Simulation summary

La-Y-Cu compound LaY2Cu2 (space group P4/mbm, #127); r²SCAN; La 5d contribution to N(EF) in states per eV per La atom: 1.84; La 4f contribution to N(EF) in states per eV per La atom: 0.18; Y 4d contribution to N(EF) in states per eV per Y atom: 1.36; Cu 3d contribution to N(EF) in states per eV per Cu atom: 0.12
NaAuO (sodium gold oxide) (space group I4/mmm, #139); r²SCAN; mean atoms-in-molecules (AIM) basin volume for Na: 8.5 Å^3; mean atoms-in-molecules (AIM) basin volume for Au: 28.2 Å^3; mean atoms-in-molecules (AIM) basin volume for O: 13.6 Å^3